DFT results

- orthorhombic Mn2SrN3 (space group Cmcm, #63): PBEsol+DMFT calculated bandgap 0.00 eV
- In2NBi (space group P3m1): DFT-HSE06 calculated bandgap 0.00 eV
- rhombohedral C4F6 (space group R-3m, #166): GLLB-SC calculated bandgap 9.44 eV
- tetragonal Pd2Rb3CsH8 (space group P-4, #81): DFT (LDA) calculated bandgap 2.94 eV